First-principles data

[r2SCAN+D4] LiGeSeS in C2/m: atomic volume = 24.4 Å^3/atom
[r²SCAN] Ca3ScAlSiS8 in P2_1/m: atomic volume = 23.9 Å^3/atom
[r²SCAN] Au4Ge3P5 in P1: atomic volume = 19.7 Å^3/atom
[r2SCAN+rVV10] MgSnO2(OH)2 in C2/m: atomic volume = 9.9 Å^3/atom
[r2SCAN+rVV10] BaLa2GeSe2 in Pmma: atomic volume = 31.5 Å^3/atom
[r²SCAN] double perovskite Sr2SmSbO6: atomic volume = 14.5 Å^3/atom
[r2SCAN+rVV10] TlYMgS3 in Cmcm: atomic volume = 25.0 Å^3/atom
[r2SCAN+rVV10] Cu5Sn4Sb2 in P-3m1: atomic volume = 19.4 Å^3/atom
[r²SCAN] LuV31C31H in C2/m: atomic volume = 9.1 Å^3/atom
[r²SCAN] LaBiAl2O6 in Cmc2_1: atomic volume = 11.0 Å^3/atom
[r²SCAN] Sr3Nb7O14 in P-6, no spin: atomic volume = 13.8 Å^3/atom
[r²SCAN] Mg4Al6S13 in I-43m: atomic volume = 24.5 Å^3/atom
[PBEsol] Hf2Nb3BeGeSi2 in Pnma: atomic volume = 15.9 Å^3/atom
[r²SCAN] YThSi2 in Cmcm: atomic volume = 22.9 Å^3/atom
[r²SCAN] AlPS in Pnma: atomic volume = 21.5 Å^3/atom
[r2SCANh] PbBi3Ge5O14(AsO4) in P1: atomic volume = 15.2 Å^3/atom